DFT results

cubic LiBeGe in No. 216 / DFT (PBE) / ΔHf: -0.03 eV atom⁻¹
LiNi2Al4 in I41/amd / DFT (r2SCAN) / Drude plasma frequency calculated with r2SCAN: 6.84 eV / r2SCAN resistivity of a square wire of width 8 nm at 300 K: 17.0 μΩ-cm / Ziman resistivity ρe-ph at T = 77 K: 0.69 μΩ-cm / r2SCAN relative temperature coefficient of the electron-phonon resistivity, d(ln ρ)/dT, at 300 K: 0.40 % per K / Drude mean free time of electrons at 300 K from the r2SCAN functional: 15.3 fs / ρ_max/ρ_min over crystal directions in r2SCAN: 1.07
cubic LiAgTe in No. 216, (110)-oriented surface / DFT (r2SCAN) / ionisation energy IE at the slab's level of DFT: 4.61 eV / electron affinity calculated with the slab's functional: 3.40 eV
tetragonal Ca2Pd in No. 139, wavelength: 633, thickness: 10 / DFT (PBEsol) / minimum principal-axis plasma energy ħω_p,min: 3.78 eV / transparency bandwidth above the lowest plasmon energy: 0.00 eV / reflectance at 633 nm: 69 % / localized surface plasmon resonance quality factor −ε1/ε2 at 633 nm: 1.34 / color coordinate L*: 83 / CIELAB red–green component: -1